Q: What does optB88-vdW give for monoclinic Ni2Pt2V [No. 12]?
A: The density of states within about 0.2 eV of the Fermi level is 1.386 states/eV per atom.

Task: estimate the DFT-HSE06 result for rhombohedral Ag2Cl6KSb [No. 148].
Answer: computed smallest direct gap 4.183 eV

Q: What does r2SCAN+SOC give for tetragonal Al2CdZn2 [No. 139]?
A: The computed band gap is 0.00 eV.

Task: estimate the DFT-r2SCAN result for CaZn3SeTe3 [R3m] (at 2 GPa).
Answer: volume 29.1 Å³ per atom